Calculated properties

Within r2SCAN ΔSCF on r2SCAN+rVV10 geometries, an F atom (bonded to C; F-C 1.36 Å; one of 3 alike) of intact adsorbed hexafluoroacetylacetone (enol) on pristine (001) facet of m-HfO2 (adsorbed at an areal density of 0.95/nm²) (remark: not checked against measurements; the surface is metastable, as it has a lower form; at best metastable, as a reacted form is lower; a bond of the surface opens) is found to have a core-level F 1s binding-energy shift (relative to F bonded to C in gaseous Hhfac, F-C 1.35 Å) of -1.06 eV, an initial-state part of the F 1s shift (relative to F bonded to C in gaseous Hhfac, F-C 1.35 Å) of 0.15 eV and a final-state (screening) part of the F 1s shift (relative to F bonded to C in gaseous Hhfac, F-C 1.35 Å) of -1.21 eV.